optB88-vdW//rev-vdW-DF2 gives the reaction Co(CH3N(CH3)CH2CHN(CH3)CH3)* → Co* + CH3N(CH3)CH2CHN(CH3)CH3* on Co/Si-terminated CoSi2(110) (remark: the same calculation in rev-vdW-DF2 missed its lab check) an activation barrier from the adsorbed reactant of 0.23 eV. RPBE//rev-vdW-DF2 gives the reaction Ti(CH3CH(CH3)O)4* → Ti(CH3CH(CH3)O)3* + CH3CH(CH3)O* on Si-terminated C54-TiSi2(111) precovered with 13.2 H per nm² (1.82 nm² cell) (remark: the surface itself rearranges; the layer has a lower arrangement that the search missed; the saddle has no imaginary mode on a rigid slab; the search may have missed a lower arrangement of the layer; may include a further rebuilding of the surface; the reactant is unbound in this method, so this means little) an activation barrier from the adsorbed reactant of 1.27 eV. RPBE//rev-vdW-DF2 predicts that cleavage of MoO$_2$Cl$_2$* into MoO$_2$Cl* + Cl* on a Mo$_3$Si(110) slab terminated by Si and pre-covered by 7.4 CH$_3$ per nm² (1.35 nm² cell) (remark: the surface itself rearranges; the layer rearranges into a higher form than its reference, and a lower one may exist; the layer has a lower arrangement that the search missed; the saddle has no imaginary mode on a rigid slab; the reactant is unbound in this method, so this means little) has an activation barrier from the adsorbed reactant of 0.78 eV. r2SCAN+rVV10//rev-vdW-DF2 predicts that the fragmentation of surface-bound Mo(CO)5 into surface-bound Mo(CO)4 and CO on the (001) face of beta-Mo2N terminated by molybdenum and nitrogen (remark: the same calculation in rev-vdW-DF2 missed its lab check; only an estimate, as no saddle converged) has an activation barrier from the adsorbed reactant of 0.02 eV. rev-vdW-DF2 gives the reaction Ru(CH2CHCH2)2(cod)* → Ru(CH2CHCH2)(CH2CHCH)(cod)* + H* on Ru(0001) precovered with 7.5 O per nm² (1.59 nm² cell, cod: 1,5-cyclooctadiene) (remark: this method missed its lab check on clean surfaces' barriers) an activation barrier from the adsorbed reactant of 0.67 eV and an energy of the transition state less that on the clean surface, both relative to the gas of 0.44 eV. RPBE//rev-vdW-DF2 predicts that the reaction Rh(EtCp)(cod)* → Rh(cyclo[CH2CH2CHCHCH2CHCHCH])(EtCp)* + H* on Rh(211) precovered with 1.1 (EtCp) per nm² (1.78 nm² cell, cod: 1,5-cyclooctadiene) (remark: an adsorbate's ring lies on the surface, and has nearly left its metal; the reactant is unbound in this method, so this means little) has an activation barrier from the adsorbed reactant of 1.78 eV. RPBE//rev-vdW-DF2 predicts that the reaction Ta(CH3OH)N* → TaN* + CH3OH* on N-terminated ε-TaN(10-11) has an activation barrier from the adsorbed reactant of 0.88 eV. optB88-vdW//rev-vdW-DF2 gives N$_2$O* → NO* + N* on Mo(110) precovered with 10.7 CO/nm² (1.12 nm² cell) (remark: the same calculation in rev-vdW-DF2 missed its lab check on clean surfaces' barriers; an adsorbed state may be short-lived; the barrier may be too high, as the path starts above the reactants' lowest state) an activation barrier from the adsorbed reactant of 0.51 eV. r2SCAN+rVV10//rev-vdW-DF2 predicts that the reaction Al(CH3)* → Al* + CH3* on Al-terminated Al3Ta(110) precovered with 17.2 Al per nm² (1.4 nm² cell) (remark: the same calculation in rev-vdW-DF2 missed its lab check on clean surfaces' barriers; the saddle has no imaginary mode on a rigid slab) has an activation barrier from the adsorbed reactant of 0.90 eV and an energy of the transition state less that on the clean surface, both relative to the gas of 0.01 eV. r2SCAN+rVV10//rev-vdW-DF2 gives the reaction HCl* → Cl* + H* on Al-terminated Ni2Al3(10-11) (remark: the same calculation in rev-vdW-DF2 missed its lab check) an activation barrier from the adsorbed reactant of 0.01 eV and an energy of the transition state relative to the gas-phase reactant of -0.28 eV. r2SCAN+rVV10//rev-vdW-DF2 predicts that the surface reaction CH$_2$NC(CH$_3$)NCH_ads → CHNC(CH$_3$)NCH_ads + H_ads on RuAl(110), Al/Ru termination (remark: the same calculation in rev-vdW-DF2 missed its lab check; the slab's lower magnetic state isn't used) has an activation barrier from the adsorbed reactant of 0.19 eV. r2SCAN+rVV10//rev-vdW-DF2 gives the reaction Al(CH$_3$)$_3$F* → Al(CH$_3$)$_3$* + F* on Al-terminated D023-ZrAl$_3$(110) (remark: the same calculation in rev-vdW-DF2 missed its lab check) an activation barrier from the adsorbed reactant of 1.10 eV.